DFT results

formula; symmetry; system; method; remark; result
FeGa2Al6 (10-10); P-62m; film 18.2 angstroms in thickness; r²SCAN; -; specific surface energy 0.88 J/m2
TaPd14Cu; P4/mmm; neutral vacancy on the Pd sublattice (VPd) (site 3 of 5), 32-atom host supercell, chemical potentials taken from the elemental phases; r²SCAN; -; ΔEf 1.52 eV
BeSiSb2; I-42d; -; SevenNet-l3i5+D3(BJ) (machine-learned potential); -; bulk modulus B 78 GPa
InGa4Te7; Pmn2_1; Cd incorporated on the Ga sublattice (CdGa) (site 2 of 2), site fraction 1/8; HISS; -; "calculated occupied-unoccupied gap 0.604 eV; total spin magnetic moment of the cell 1 μB; maximum spin magnetic moment on a single atom 0.259 μB"
Au4Ag2Li2Cd; C2/m; -; PET-OMAD-S (machine-learned potential); -; bulk modulus B 99 GPa
nickel(II) aluminate spinel; -; -; r²SCAN; doubtful: this method may have relaxed the cell to another structure than the given one; "mean density of states in a window of roughly ±0.4 eV centred on EF 0.125 states/eV per atom; maximum spin magnetic moment on a single atom 1.642 μB"
LaPtAs; P-6m2; -; r²SCAN; -; average volume per atom 22.6 Å³/atom
Na2Ba2UO2S4; P-1; -; HSE06; -; "calculated maximum gap around the Fermi energy 2.595 eV; calculated occupied-unoccupied gap 2.595 eV"
YCuOSe (100); P4/nmm; film 3.8 angstroms in thickness; PBEsol; -; specific surface energy 0.74 J/m2
YGaAl2; P4/mmm; Pb substituting for Al, 1 in 16; r²SCAN; -; "a 4.238 Å; unit-cell edge length c 4.342 Å; mean dopant-site bond length (CN = 12) 3.146 Å; atomic volume change ΔΩ/Ω0 2.530 %"
Hf2WIrO8; Cmm2; neutral vacancy on the Hf sublattice (VHf) (site 2 of 2), 24-atom host supercell; r²SCAN; -; mean density of states in a window of roughly ±0.4 eV centred on EF 0.421 states/eV per atom
La3Au8In3; C2/m; neutral In antisite on the La site (InLa) (18-fold site), 28-atom host supercell, chemical potentials taken from the elemental phases; PBEsol; -; ΔEf 2.52 eV
LaTlI; -; neutral La vacancy in a sheet, 24-atom cell, from the pure elements; r²SCAN; -; ΔEf 3.61 eV
MgPb2Se3; P-3m1; Bi incorporated on the Se sublattice (BiSe) (next to 6 Pb), site fraction 1/12; BLYP+SOC; doubtful: it includes the strain energy of another functional's geometry; substitution energy E_sub 2.09 eV
Ni3Ga2Al (110); P4/mmm; film 6.1 angstroms in thickness; r2SCAN+rVV10; -; mean density of states in a window of roughly ±0.2 eV centred on EF 0.591 states/eV per atom
CuNbO3 (010); P-1; film 18.0 angstroms in thickness; BEEF-vdW; -; EA 4.41 eV